First-principles data

Calculations on the reaction B-C + H2 → B-H + H-C of one molecule with one B-C bond in amorphous SiBCN containing 8 atomic percent hydrogen (modeled as Si28B24N54C8H10) (at one 1.64 Å bond picked for a low transition state, with the attacked B bonded to 1 N and 2 C, and the leaving C to 2 B and 2 Si at angles of 91°, 117° and 121° to the bond, in the product) with r²SCAN+rVV10 (remark: the glass is a bond-switching model) yield a Bader charge of the attacked B of 1.98 e, a Bader charge of the leaving C of -2.04 e, a Bader charge of the molecule's attacking H of -0.63 e and a Bader charge of the transferred H of 0.02 e.
With r²SCAN+rVV10, we obtain for the reaction B-O + NH3 → B-NH2 + H-O of one molecule with one B-O bond in borophosphosilicate glass with a 3:2:14 molar ratio of boron to phosphorus to silicon (model composition Si28B6P4O75) (at one 1.37 Å bond picked as typical, with the attacked B bonded to 3 O, and the leaving O to 1 B and 1 Si at an angle of 138° to the bond, at the transition state) (remark: the glass is a bond-switching model) a Bader charge of the attacked B of 2.40 e, a Bader charge of the leaving O of -1.52 e, a Bader charge of the molecule's N of -1.54 e and a Bader charge of the transferred H of 0.59 e.